gaseous BeCl⁺, singlet, cation of: beryllium monochloride | ωB97X-D3(BJ) | Be-Cl distance 1.726 Å
gaseous BeCl2⁻, doublet, anion of: beryllium dichloride | ωB97X-D3(BJ) | Be-Cl distance (center to ligand) 1.940 Å | Cl-Be-Cl angle 121 degrees